Simulation summary

| formula | space group | theory | electron-phonon coupling constant λ | electronic MFP λ_e (T = 300 K) [nm] |
|---|---|---|---|---|
| N2TaW | Cmc2_1, orthorhombic | DFT (r2SCAN) | 0.962 | 3.090 |